Calculated properties

At the DFT (r2SCAN) level, La<sub>2</sub>Ni<sub>3</sub>ZnP<sub>4</sub> [P-4m2, #115] shows a shortest Ni–P distance of 2.29 Å, a shortest Zn–P distance of 2.44 Å and a shortest La–P distance of 3.06 Å.